Crystal, System, Method, Remark, Rigid separation energy of neutral HCl from the surface (no atoms relaxed) [eV]
"HfO2(-111) (monoclinic), bare slab with 10.7 HCl per nm² added", "recoil ejection of HCl from the surface, outward-normal kick to the whole HCl, not covalently bound, Cl 2.95 Å below the topmost atom, 1.31 nm² surface cell at 0 K", r2SCAN+rVV10 on r2SCAN geometries, not checked against measurements, 0.57